PET-OMat-S (machine-learned potential) gives Mo$_{3}$MnGa$_{2}$C$_{2}$ in #156 a heat of formation of -0.16 eV atom⁻¹. AM05 predicts that a neutral Sn-on-Fe antisite (next to 8 Fe and 3 Sn) in Fe5Sn in P-3m1 (36-atom cell, Sn-rich) (remark: doubtful: it includes the strain energy of another functional's geometry) has a defect formation energy of 1.98 eV. r2SCAN+SOC gives the (110) surface of Ta8Sn in I4/mmm (6.9 Å film) a workfunction of 4.86 eV. HSE06 predicts that the (010) surface of LaLu2AlO6 in Pmn21 (11.1 Å film) has a surface energy γ of 0.85 J m⁻². r2SCAN gives a neutral arsenic antisite on the zirconium site in HfZrTi$_{2}$As$_{2}$ in #107 (periodic cell with 30 atoms) a DOS near E$_{F}$ (about ±0.4 eV) of 0.552 states/eV per atom. MACE-MPA-0 (machine-learned potential) gives Cs$_{5}$AuBr$_{4}$ in #139 a c$_{44}$ of 2.14 GPa, a Poisson's ratio (Voigt–Reuss–Hill average) of 0.310, an isotropic aggregate V$_{P}$ of 1.875 km s⁻¹, a shear sound speed (polycrystalline) of 0.983 km s⁻¹ and a Debye temperature (elastic) of 89.36 K. r2SCAN gives Zn substituting for Cu in Cu2Al3 in P-3m1 (1 in 12) an energy of substitution of 1.15 eV. HSE06 gives neutral interstitial lithium in Cd$_{7}$ZnS$_{8}$ in #44 (periodic cell with 32 atoms) a theoretical max. energy gap near E$_{F}$ of 1.114 eV and a theoretical energy gap between occupied and unoccupied states of 0.000 eV. r2SCAN predicts that nickel substituting for iron in FeIr$_{5}$ in #123 (1 in every 8 substituted) (remark: doubtful) has a DOS near E$_{F}$ (about ±0.4 eV) of 0.843 states/eV per atom, a spin polarization around the Fermi energy of 1.95 %, a total spin magnetic moment of the cell of 4.35 Bohr magnetons and a max. atomic spin moment m$_{s}$ of 3.090 Bohr magnetons. r2SCAN predicts that the (110) surface of TiRu2Pt2Al3 in P4mm (8.7 Å film) has an average distance from each atom to its closest neighbor of 2.535 Å, a film thickness measured between the outermost atomic centers of 6.714 Å and a minimum interatomic distance of 2.410 Å. PBEsol predicts that a (110)-oriented surface of Mo$_{2}$Pd$_{3}$ in #139 (3.8-Å-thick slab) has a surface energy γ of 2.37 J m⁻². LDA gives the (11-20) surface of B2PSb in R3m (8.6 Å film) (remark: doubtful: it includes the strain energy of another functional's geometry) a surface energy γ of 1.39 J m⁻².